Q: What does DFT-r2SCAN give for Cu3Si (No. 221)?
A: The one-dimensional r.m.s. amplitude of vibration of copper atoms at 298 K is 0.083 angstrom and the one-dimensional r.m.s. amplitude of vibration of silicon atoms at 298 K is 0.078 angstrom.

Task: estimate the DFT-r2SCAN result for AgAlCr4Se8 (F-43m).
Answer: one-dimensional r.m.s. amplitude of vibration of silver atoms at 298 K 0.111 angstrom, one-dimensional r.m.s. amplitude of vibration of aluminum atoms at 298 K 0.088 angstrom, one-dimensional r.m.s. amplitude of vibration of chromium atoms at 298 K 0.085 angstrom and one-dimensional r.m.s. amplitude of vibration of selenium atoms at 298 K 0.087 angstrom

Task: estimate the DFT-r2SCAN result for NdS2 (P21/c).
Answer: one-dimensional r.m.s. amplitude of vibration of neodymium atoms at 298 K 0.082 angstrom and one-dimensional r.m.s. amplitude of vibration of sulfur atoms at 298 K 0.089 angstrom

Q: What does DFT-r2SCAN give for NiAs-type AlP (No. 194)?
A: The one-dimensional r.m.s. amplitude of vibration of aluminum atoms at 298 K is 0.089 angstrom and the one-dimensional r.m.s. amplitude of vibration of phosphorus atoms at 298 K is 0.077 angstrom.

Task: estimate the r2SCAN+rVV10 result for Ba6SbP3 (No. 11).
Answer: one-dimensional r.m.s. amplitude of vibration of barium atoms at 298 K 0.127 angstrom, one-dimensional r.m.s. amplitude of vibration of antimony atoms at 298 K 0.121 angstrom and one-dimensional r.m.s. amplitude of vibration of phosphorus atoms at 298 K 0.131 angstrom

Q: What does DFT-r2SCAN give for Ti5Si3 (I4/mcm)?
A: The one-dimensional r.m.s. amplitude of vibration of titanium atoms at 298 K is 0.067 angstrom and the one-dimensional r.m.s. amplitude of vibration of silicon atoms at 298 K is 0.067 angstrom.

Q: What does r2SCAN+rVV10 give for MgMnSe2 (No. 115)?
A: The one-dimensional r.m.s. amplitude of vibration of magnesium atoms at 298 K is 0.127 angstrom, the one-dimensional r.m.s. amplitude of vibration of manganese atoms at 298 K is 0.127 angstrom and the one-dimensional r.m.s. amplitude of vibration of selenium atoms at 298 K is 0.118 angstrom.

Q: What does DFT-r2SCAN give for LaHfNbO6 (No. 163)?
A: The one-dimensional r.m.s. amplitude of vibration of lanthanum atoms at 298 K is 0.090 angstrom, the one-dimensional r.m.s. amplitude of vibration of hafnium atoms at 298 K is 0.075 angstrom, the one-dimensional r.m.s. amplitude of vibration of niobium atoms at 298 K is 0.073 angstrom and the one-dimensional r.m.s. amplitude of vibration of oxygen atoms at 298 K is 0.090 angstrom.